Computed values

Fe_Al at the 180° (11-20) domain wall in wurtzite AlN, IDB in the armchair configuration, defect charge q = 0, DW area of 107 Å² per defect
functional: PBEsol on r2SCAN+rVV10 geometries
remark: not checked against measurements
Eb to the domain wall (positive if attractive): 0.013 eV
defect energy offset between the two domains, magnitude: 0.000 eV

vacancy of Pb paired with a vacancy of O at the head-to-tail 90° domain wall on (101) in tetragonal PbTiO3, charge 0, defect at (0, 0, 0) and (-0.5, 0, -0.5) of the non-polar parent's cell, one defect per 89 Å² of wall
functional: PBEsol on r2SCAN+rVV10 geometries
remark: not checked against measurements
Eb to the domain wall (positive if attractive): 0.225 eV
defect energy offset between the two domains, magnitude: 0.004 eV

Sc in place of Ga paired with Sc in place of Ga at the 180° domain wall on (21-30) in wurtzite GaN, an IDB* with a kink every 2½ cells, whose step moves those kinks, charge 0, defect at (0.333, 0.667, 0) and (-0.333, 0.333, -0.5) of the non-polar parent's cell, one defect per 87 Å² of wall
functional: r2SCAN on r2SCAN+rVV10 geometries
remark: not checked against measurements
Eb to the domain wall (positive if attractive): 0.212 eV
defect energy offset between the two domains, magnitude: 0.000 eV

aluminum substituted on the hafnium site at the 180° domain wall on (100) in ferroelectric Pca2_1 HfO2, wall without tetragonal-mode reversal or polar-layer shift, one q = -1 defect per 51 Å² of wall, located at (0.5, 0, 0.5) in the non-polar parent cell
functional: r2SCAN on r2SCAN+rVV10 geometries
remark: not checked against measurements; the wall slides freely from some places; the fixed cell favours places midway through a step; the wall is held partway through a step, so it depends on the defects' spacing; uncorrected for its images' field, which can attract the wall
Eb to the domain wall (positive if attractive): 0.491 eV